First-principles data

Crystal, Symmetry, System, Theory, Remark, Result
aluminum, Fd-3m, treated as non-magnetic, r²SCAN, -, formation energy from the elements 0.2 eV/atom
In-Al-Bi compound InAlBi2, I-42d, (101) surface, RPBE, relaxed again to a volume 9% larger than its try's, RPBE adsorption energy of H 0.24 eV
NaAuTe (sodium gold telluride), P63/mmc, -, HSEsol, -, calculated VBM–CBM gap 0.0 eV
Zr3Ta3N, Fd-3m, -, r²SCAN, -, crystallographic density D_x 10.97 g cm⁻³; energy above the convex hull of competing phases 85 meV/atom; cohesive energy per atom 7.04 eV/atom; DOS at the Fermi level 0.96 per eV per atom
Sc7Pd2Te2 (scandium palladium telluride), Imm2, (031) surface, r²SCAN, -, specific surface energy 1.1 J/m²
Hg8Zn3RuTe12 (mercury zinc ruthenium telluride), P1, (10-1) surface, r2SCAN+rVV10, -, specific surface energy 0.4 J/m²
Ba-Ru-Ga compound BaRuGa3, Pm-3m, -, r²SCAN, -, formation energy from the elements -0.5 eV/atom
Pb2ZnO5 (lead zinc oxide), Cmcm, -, HSE06, -, formation energy from the elements -0.9 eV/atom
ZrGe2O6, P42/mnm, -, r²SCAN, -, volume per atom 10 A^3/atom
Zr3N2 (zirconium nitride), R-3c, -, r²SCAN, -, crystallographic density D_x 6.93 g cm⁻³; energy above the convex hull of competing phases 31 meV/atom; cohesive energy per atom 6.90 eV/atom; DOS at the Fermi level 0.38 per eV per atom
YNi2Al3, P6/mmm, -, r²SCAN, -, crystallographic density D_x 5.07 g cm⁻³; cohesive energy per atom 4.70 eV/atom; DOS at the Fermi level 0.473 per eV per atom
Ag2Al2TeSe3, C2, -, r2SCAN+rVV10, -, crystallographic density D_x 5.13 g cm⁻³; energy above the convex hull of competing phases 29 meV/atom; cohesive energy per atom 3.68 eV/atom
Re3Se4Cl, P-1, "gap: G0W0, wavelength: 589, thickness: 500", r2SCAN+rVV10 with independent particles and G0W0's gap, -, spread in the absorption edge across light polarizations 0.12 eV; abs. coeff. (589 nm) 0.00 per μm; theoretical maximum solar cell efficiency for a film 500 nm thick 17.9 %; ε_∞ (IPA) 10.65
Ni8ZnSi2 (nickel zinc silicide), Immm, -, r²SCAN, -, crystallographic density D_x 8.13 g cm⁻³; energy above the convex hull of competing phases 48 meV/atom; cohesive energy per atom 4.68 eV/atom; DOS at the Fermi level 0.55 per eV per atom
Ca-Cu-Zn compound CaCu4Zn8, I4/mmm, -, r²SCAN, -, magnetic moment per atom 0.0 Bohr magnetons per atom
Ga2GeTe, I-42d, -, HSE06, -, HSE06 hole complexity factor 0.8; smallest principal hole effective mass (HSE06) 0.29 m0; largest principal hole effective mass (HSE06) 0.37 m0; min[E_VB1(k) − E_VB2(k)] for the top two valence bands near the VBM (HSE06) 0.07 eV; assured valence-band Fermi surface complexity factor N_v*K* from HSE06 0.8; assured hole density-of-states effective mass (HSE06) 0.28 m0
KRh2P2 (potassium rhodium phosphide), I4/mmm, -, r²SCAN, -, magnetic moment per atom 0.0 Bohr magnetons per atom
SO3, P21/c, (101) surface, r2SCAN+rVV10, -, specific surface energy 0.1 J/m²
MnGe2S4, R-3m, -, r2SCAN+rVV10, -, magnetic moment per atom 0.0 Bohr magnetons per atom
arsenopyrite-type FeAsSe, -, "(100) surface, treated as non-magnetic", r²SCAN, -, specific surface energy 1.0 J/m²
Ti4MoC4 (titanium molybdenum carbide), I4/m, -, r²SCAN, -, magnetic moment per atom 0.0 Bohr magnetons per atom
Sc8VSi7O28, Cm, -, r2SCAN0, the magnetic order is undecided, magnetic moment per atom 0.0 Bohr magnetons per atom
Ba4Sb4Se11, Pnnm, -, r2SCAN+rVV10, -, magnetic moment per atom 0.0 Bohr magnetons per atom
Pd3Au2Bi, P4/mmm, (113) surface, RPBE, -, "OH adsorption energy using the revised PBE functional of Hammer, Hansen and Nørskov 0.97 eV"